First-principles data

With DFT-r2SCAN, we obtain for gamma-indium(II) selenide (R3m) a magnetic moment of 0.0 Bohr magnetons per atom.
Calculations on AgS4V2 (C2/m) with DFT-r2SCAN (remark: the magnetic order is undecided) yield a maximum local moment m_max of 1.38 Bohr magnetons, a μ_0M_s of 0.25 T, a modulus of the electron spin polarization P(E_F) of 100 % and an energy by which FM order is favored over the best competing order of 0.0 meV per magnetic atom.
Calculations on Lu2O2(SO4) (C2/c) with r²SCAN+rVV10 yield a mean atomic volume of 11 Å³ per atom.
With DFT-r2SCAN, we obtain for ScAgSn (Pnma) a bulk modulus of 84 GPa.
With DFT-r2SCAN, we obtain for Heusler AlHfNi2 a mean atomic volume of 14 Å³ per atom.
Calculations on Ba3MnO4 (R-3c) with r²SCAN+rVV10 yield a mean atomic volume of 19 Å³ per atom.
With DFT-r2SCAN, we obtain for CsHg2I4Br (I222) (no spin) a mean atomic volume of 61 Å³ per atom.
With r²SCAN+rVV10, we obtain for AsHgK (P63/mmc) a ρ of 6.01 g/cc, a cohesive energy (E_coh) of 2.02 eV per atom and a DOS at E_F of 0.032 per eV per atom.
With DFT-r2SCAN, we obtain for Li2FeH6 (Imm2) a mean atomic volume of 8 Å³ per atom.
Calculations on ordered Be3As1.5P0.5 (P42/nmc) with diffusion Monte Carlo on cohesion (with LDA's fixed nodes) yield an atomisation energy per atom calculated with diffusion QMC of 3.40 eV per atom.
Calculations on Be12CuTi (Fm-3c) with r²SCAN+rVV10 yield a mean atomic volume of 9 Å³ per atom.
With spin-polarised G0W0@r²SCAN, we obtain for Mn2CrSbO6 (R3) (start: r²SCAN) a r²SCAN-based G₀W₀ offset of the lowest unoccupied d level above the conduction band edge of 1.21 eV.